Calculated properties

HSE06 gives the complex formed by B substituting for Al and S substituting for N in 2H-AlN (remark: shallow levels aren't counted) a highest stable charge of 1 e and a lowest stable charge of -1 e.

r²SCAN predicts that a dilute Ru solute in SrCuSn2 (Cmcm) (remark: it replaces Cu; with a chemical potential of -0.06 eV for the replaced atom) has a heat of solution from its element of 0.19 eV.